First-principles data

compound  case  functional  remark  result
an isolated pair of neutral Mn and Zn atoms  lowest electronic state found, the interaction energy over the bare nuclei's repulsion  scalar-relativistic r2SCAN  not checked against measurements  screening function χ at an internuclear separation of 1.2 Å 0.00411; screening function χ at an internuclear separation of 1.3 Å 0.00294; screening function χ at an internuclear separation of 1.4 Å 0.00209; screening function χ at an internuclear separation of 1.5 Å 0.00150; screening function χ at an internuclear separation of 1.6 Å 0.00107; screening function χ at an internuclear separation of 1.8 Å 0.000524
pair of neutral In and Re atoms in vacuum  lowest-energy electronic solution found, interaction potential in units of the bare nucleus–nucleus Coulomb energy  scalar-relativistic r2SCAN  not checked against measurements; lacks spin-orbit coupling, which matters here  screening function χ at an internuclear separation of 1.1 Å 0.00373; screening function χ at an internuclear separation of 1.2 Å 0.00267; screening function χ at an internuclear separation of 1.3 Å 0.00191; screening function χ at an internuclear separation of 1.4 Å 0.00136; screening function χ at an internuclear separation of 1.5 Å 0.000964; screening function χ at an internuclear separation of 1.6 Å 0.000678
an isolated pair of neutral Al and Tc atoms  lowest electronic state found, the interaction energy over the bare nuclei's repulsion  scalar-relativistic r2SCAN  not checked against measurements; r2SCAN's free Tc atom has a configuration that isn't the lowest in CCSD(T)  screening function χ at an internuclear separation of 0.9 Å 0.0171; screening function χ at an internuclear separation of 1 Å 0.0122; screening function χ at an internuclear separation of 1.1 Å 0.00853; screening function χ at an internuclear separation of 1.2 Å 0.00593; screening function χ at an internuclear separation of 1.3 Å 0.00405; screening function χ at an internuclear separation of 1.4 Å 0.00273
pair of neutral Ne and Ca atoms in vacuum  lowest-energy electronic solution found, interaction potential in units of the bare nucleus–nucleus Coulomb energy  scalar-relativistic r2SCAN  not checked against measurements  screening function χ at an internuclear separation of 0.9 Å 0.0222; screening function χ at an internuclear separation of 1 Å 0.0170; screening function χ at an internuclear separation of 1.1 Å 0.0130; screening function χ at an internuclear separation of 1.2 Å 0.00968; screening function χ at an internuclear separation of 1.3 Å 0.00702; screening function χ at an internuclear separation of 1.4 Å 0.00498